Formula & Symmetry & Case & Functional & Remark & Vacuum work function [eV] & experiment \\
\hline
RhMg2Ca & #62 & (010) slab, 7.8 Å slab & DFT (PBEsol) & - & 3.2 & - \\
Ni8PtCo4 & #12 & (100) slab, 11.7 Å slab & DFT (r2SCAN) & - & 4.4 & - \\
In4SbSe3 & I4/mmm & (100) surface, 5.9 Å film & hybrid DFT (HSE06) & doubtful & 4.4 & - \\
Rh2AsBi & #14 & (100) slab, 7.6 Å slab & DFT (PBEsol) & - & 4.3 & - \\
ordered SnAs0.8P0.2 & #139 & (001) slab, 14.2 Å slab & DFT (LDA) & - & 4.5 & - \\
GaRh2CaGe & #129 & (100) slab, 4.1 Å slab & vdW-DF & - & 3.2 & - \\
AlGa2N3 & #20 & (110) slab, 4.2 Å slab & DFT (PBEsol) & doubtful & 5.6 & - \\
ZnNbSc2 & #123 & (110) slab, 6.5 Å slab & r2SCAN+SOC & - & 3.5 & - \\
Au4Rh & - & (101) thin film, around 10 Å thick, {531} surface in the parent cubic setting & HISS+SOC & - & 5.1 & - \\
La5Ag4Cu & P4/mmm & (101) surface, 7.2 Å film & DFT (PBEsol) & - & 3.2 & - \\
Pt4Fe & #87 & (110) slab, 4.3 Å slab & DFT (PBEsol) & - & 5.6 & - \\
Mg2YAs2 & P-3m1 & (0001) surface, 13.7 Å film & DFT (PBEsol) & - & 2.4 & - \\
AgNiCo2 & #139 & (100) slab, 5.4 Å slab & DFT (PBEsol) & - & 4.7 & - \\
WPt4Cu3 & I4/mmm & (100) surface, 3.9 Å film & BEEF-vdW & - & 5.3 & - \\
MoNiB2 & Pnma & (001) surface, 8.9 Å film & DFT (r2SCAN) & - & 4.5 & - \\
Ag6TeO6 & R-3 & (11-20) surface, 5.1 Å film & SG4 & - & 4.8 & - \\
Ti2NiP & P21/m & (001) surface, 12.9 Å film & DFT (PBEsol) & - & 3.1 & - \\
Al2GaTi3 & #12 & (100) slab, 4.2 Å slab & DFT (r2SCAN) & - & 4.0 & - \\
Ni2LaSbN & #63 & (100) slab, 5.6 Å slab & MGGAC & - & 4.2 & - \\
GaPtCoTi & #119 & (100) slab, 3.9 Å slab & DFT (LDA) & - & 4.4 & - \\
Heusler SnPd2Sc & - & (110) slab, 6.9 Å slab & DFT (PBEsol) & - & 4.0 & - \\
HfB12 & #225 & (001) slab, 7.3 Å slab & DFT (PBEsol) & - & 5.4 & - \\
Hf2TaS3Te3 & Cm & sheet, 1 layer & r2SCAN+D3(BJ) & doubtful & 4.7 & - \\
Mo3Ta2Ti & #123 & (110) slab, 6.7 Å slab & DFT (r2SCAN) & - & 4.7 & - \\
Zn2RuSc2 & #139 & (101) slab, 9.4 Å slab & DFT (PBEsol) & - & 3.2 & - \\
Ag2Au4Pd5 & #2 & (100) slab, 14.3 Å slab & HSEsol & - & 5.1 & - \\
NiCaAsN & #129 & (100) slab, 7.3 Å slab & DFT (PBEsol) & - & 3.2 & - \\
Zn4Pd5Ta & #123 & (110) slab, 8.0 Å slab & DFT (r2SCAN) & - & 4.5 & - \\
Ba2Ga3Si & P-6m2 & (11-20) surface, 6.5 Å film & DFT (PBEsol) & - & 3.2 & - \\
BiLa3S2 & #164 & (11-20) slab, 8.6 Å slab & TASK & - & 2.1 & - \\
tetragonal Cr2B & - & (101) slab, 11.4 Å slab & DFT (PBEsol) & - & 4.4 & Cr2B (phase not stated): work function 2.58 eV (298 K) \\
Sc8Y & #139 & (110) slab, 20.7 Å slab & WC & - & 2.2 & - \\